Calculated properties

Q: What does r2SCAN+rVV10 give for InTaSe₂ in P6̄m2?
A: The volume per atom is 23.4 A^3/atom.

Q: What does r²SCAN give for Zr₃AgN in Cmcm?
A: The elastic shear modulus is 64 GPa and the elastic modulus is 167 GPa.

Task: estimate the r²SCAN result for barium metasilicate in P2₁/c.
Answer: volume per atom 15.4 A^3/atom

Q: What does r²SCAN give for a (121) slab of orthorhombic-I zirconium oxide in Pbca?
A: The surface energy per unit area is 1.26 J/m2.
When ZrO2 (amorphous) is measured, the mean surface energy is 0.5 J/m² (surface in air, drop solution calorimetry).

Q: What does r2SCAN+rVV10 give for a neutral As vacancy in SiAs₄Se₈ in F4̄3m (As-rich)?
A: The defect formation energy is 1.58 eV.

Q: What does r²SCAN give for a (113) slab of ScPd₅Sb in P4/mmm?
A: The surface energy per unit area is 1.39 J/m2.

Task: estimate the r²SCAN result for Ta₂NbAu₂ in I4/mmm.
Answer: ΔEf -0.18 eV atom⁻¹

Task: estimate the r²SCAN result for LaZr₅N₄ in C2/m.
Answer: magnetic moment 0.00 μ_B/atom

Q: What does HSEsol give for Mg₁₆Sn₁₆As₁₅P₁₆N in C2?
A: The calculated band gap with SOC is 1.49 eV, the mass density is 4.05 g cm⁻³ and the energy relative to competing phases is 42 meV per atom.

Q: What does r²SCAN give for Er₂Ni₃In₅ in Cmc2₁ (remark: 4f moments left out)?
A: The magnetic moment is 0.00 μ_B/atom.

Task: estimate the r²SCAN result for CaY3 in P63/mmc.
Answer: magnetic moment 0.00 μ_B/atom

Task: estimate the r²SCAN result for a (0001) slab of Ba₂Hf₂Ta₁₃O₃₂ in R3̄.
Answer: surface energy per unit area 1.19 J/m2